DFT results

orthorhombic NdO3Sc (space group Pnma)
functional: r2SCAN+D3
bulk modulus: 178 GPa

orthorhombic CsI3Sn (space group Pnma)
functional: SCAN
remark: it relaxed far from the starting structure
calculated electronic band gap: 0.81 eV